DFT results

Formula & Space group & System & Method & Remark & Effective mass of electrons [m₀] \\
\hline
BaCuBiS3 & P21/m & +1.5% uniaxial strain along [010] & PBEsol & - & 0.37 \\
BaCaMnO4 & I4mm & - & HSE06 & doubtful & 0.43 \\
C18H16N2O4 & P-1 & (100) biaxial strain, ε_∥ = -3%, ε_⊥ = 0 & r2SCAN & doubtful & 3.30 \\
tetragonal PTO & - & applied [110]–[001] shear of +2.25% & HISS & doubtful: the k-points may have missed a band edge, or a crossing of bands & 1.02 \\